Simulation summary

* Li and Ga co-doped wurtzite ZnO (16.7% and 16.7% of cation sites, respectively), zero pressure, single Zn32Li8Ga8O48 SQS realization, uniform (no nucleation or domain walls) switching through the layered hexagonal structure: HSE06 on r2SCAN+rVV10 geometries calculated band gap (at the transition state) 2.20 eV
* perovskite superlattice with SrTiO3 and SrHfO3 layered parallel to the (110) plane, layer thicknesses of 1 and 3 cation planes, stress-free P21 structure: DD-PBE0 on r2SCAN+rVV10 geometries (remark: not checked against measurements) calculated band gap 5.29 eV